First-principles data

SeTe$_2$Zn$_3$ [#71] was studied in r²SCAN, where its density ρ equals 6.676 g/cm³, its average nearest-neighbor distance equals 2.722 Å, its unit-cell parameter a equals 3.917 Å, its b-axis lattice constant equals 5.606 Å, its unit-cell parameter c equals 12.01 Å and its mean bond length between the Zn site and its 6 nearest neighbours equals 2.806 Å.